Within HISS, La2YMn4Sn4 (Immm) (at 2 GPa) (remark: not the ground state) is found to have an electronic density of states near the Fermi level (within about 0.4 eV) of 0.449 states/eV per atom, a spin polarisation near the Fermi level of -51.55 % and a largest local magnetic moment (spin contribution) of 4.497 μ_B.
Pd5PtSn8 (P2/m) was studied in OFR2, where its electronic density of states near the Fermi level (within about 0.4 eV) equals 0.361 states/eV per atom.
Within r2SCAN, Sr4Zn8SnGeSi6 (I-42m) (7.5 GPa) is found to have an electronic density of states near the Fermi level (within about 0.4 eV) of 0.154 states/eV per atom.
NbPt (Pnma) (lattice fixed to that of NbCo) was studied in OFR2, where its electronic density of states near the Fermi level (within about 0.4 eV) equals 0.651 states/eV per atom.
Within PBEsol, Nb12O29 (C2/m) is found to have an electronic density of states near the Fermi level (within about 0.4 eV) of 0.176 states/eV per atom.
Within r2SCAN, LaTlS2 (P2/m) (ordering with P2/m symmetry, 67% of pairs unlike) is found to have an electronic density of states near the Fermi level (within about 0.4 eV) of 0.268 states/eV per atom and a total energy with respect to the R-3m-ordered phase of 207.5 meV per atom.
Ta4MoS10 (R3m) (on the lattice of Ta4MoSe10) was studied in rVV10, where its electronic density of states near the Fermi level (within about 0.4 eV) equals 0.569 states/eV per atom.
VMo2NbO8 (P2/m) (-0.5% biaxial strain in the (100) plane) was studied in PBEsol, where its electronic density of states near the Fermi level (within about 0.4 eV) equals 0.550 states/eV per atom, its elastic strain energy equals 0.582 meV per atom and its direction-averaged in-plane stress σip (positive for tension) equals -1.498 GPa.
LaPdZn (Pnma) (+1% uniaxial strain parallel to [001]) was studied in BEEF-vdW, where its electronic density of states near the Fermi level (within about 0.4 eV) equals 0.679 states/eV per atom.
USbBi (P4/nmm) (+3.6% biaxial strain parallel to (001)) was studied in PBEsol, where its electronic density of states near the Fermi level (within about 0.4 eV) equals 2.389 states/eV per atom, its largest local magnetic moment (spin contribution) equals 2.087 μ_B, its elastic strain energy equals 37.82 meV per atom and its direction-averaged in-plane stress σip (positive for tension) equals 5.577 GPa.
Within LDA, Ga (elemental gallium) (R-3m) (-1.5% biaxial strain parallel to (0001)) is found to have an electronic density of states near the Fermi level (within about 0.4 eV) of 0.261 states/eV per atom.
Within PBEsol+SOC, TaMnSe5 (P21/m) (↑↓↑↓ spin stacking of (010) planes) is found to have an electronic density of states near the Fermi level (within about 0.4 eV) of 0.346 states/eV per atom, a largest local magnetic moment (spin contribution) of 3.341 μ_B and a max. abs. orbital moment on a single atom of 0.027 μ_B.
Pd10InHgSe2 (I4/mmm) (-2% biaxial strain parallel to (001)) was studied in r2SCAN, where its electronic density of states near the Fermi level (within about 0.4 eV) equals 0.335 states/eV per atom.
Within HLE17, In2B4PSb5 (P3m1) is found to have an electronic density of states near the Fermi level (within about 0.4 eV) of 0.342 states/eV per atom.
Lu2Ir5B4 (Fmmm) was studied in HSE06, where its electronic density of states near the Fermi level (within about 0.4 eV) equals 0.207 states/eV per atom.
Within TASK, CoAu6Al (P4/mmm) (remark: not the ground state) is found to have an electronic density of states near the Fermi level (within about 0.4 eV) of 0.334 states/eV per atom and a largest local magnetic moment (spin contribution) of 2.148 μ_B.
Within vdW-DF3-opt1, Ti6ZnSn (P4/mmm) (-1% uniaxial strain parallel to [001]) is found to have an electronic density of states near the Fermi level (within about 0.4 eV) of 1.344 states/eV per atom.
Within HSE06, YCoNi3Sn6 (Cm) is found to have an electronic density of states near the Fermi level (within about 0.4 eV) of 0.377 states/eV per atom.
Cr3WB4 (Pc) (+2.4% biaxial strain in the (001) plane, other dimensions held) was studied in PBEsol, where its electronic density of states near the Fermi level (within about 0.4 eV) equals 0.632 states/eV per atom, its elastic strain energy equals 22.94 meV per atom and its direction-averaged in-plane stress σip (positive for tension) equals 16.73 GPa.
Within HSE12s, Ag3AlS4 (Fmm2) is found to have an electronic density of states near the Fermi level (within about 0.4 eV) of 0.520 states/eV per atom.
Within PBEsol, PtFe6Ni7 (P4/mmm) (1.5 GPa) (remark: doubtful: the average over energy may be far from the value at the Fermi level itself, and can even change the other way) is found to have an electronic density of states near the Fermi level (within about 0.4 eV) of 0.928 states/eV per atom.
Hf4CO2N (P4/mmm) was studied in mTASK, where its electronic density of states near the Fermi level (within about 0.4 eV) equals 0.314 states/eV per atom.
GdY3Cu2O8 (Amm2) (+1% uniaxial strain parallel to [010]) was studied in PBEsol, where its electronic density of states near the Fermi level (within about 0.4 eV) equals 0.127 states/eV per atom, its spin polarisation near the Fermi level equals 7.46 %, its largest local magnetic moment (spin contribution) equals 6.840 μ_B, its elastic strain energy equals 1.301 meV per atom and its uniaxial normal stress (compression negative) equals 3.419 GPa.
Pd2As (Cmc21) (-3.6% biaxial strain parallel to (001)) was studied in AM05, where its electronic density of states near the Fermi level (within about 0.4 eV) equals 0.384 states/eV per atom.